DFT results

Compound  System  Method  Remark  Result
α-cristobalite SiO₂(101) surface with 4.9 single silanol groups per nm²  band of the O-H stretch of OH bonded to Hf and Si (one mode per cell) at the reacting site after the step O-HfCl3* + H2O → O-HfCl2(OH)* + HCl (earlier: HfCl4 binds at O-H and loses Cl as HCl), A_cell = 1.6 nm²  DFT-PBEsol  such values missed their lab check in r2SCAN+rVV10; the product may have lower forms  ω_harm 3578 cm-1
interstitial proton attached to O at the 180° domain wall lying in the (010) plane of the polar o-phase (Pca2₁) of ZrO₂  DW: locally Pbca (tetragonal pattern inverted, polar layers in register), charge: +1, defect position in nonpolar parent cell: (0.25, 0.75, 0.25), site: 3-fold O, DW area per defect: 54 Å²  PBEsol on r²SCAN+rVV10 geometries  not checked against measurements; uncorrected for its images' field, which can attract the wall  energy of attraction between the defect and the domain wall (negative if they repel) 0.018 eV; defect energy offset between the two domains, magnitude 0.001 eV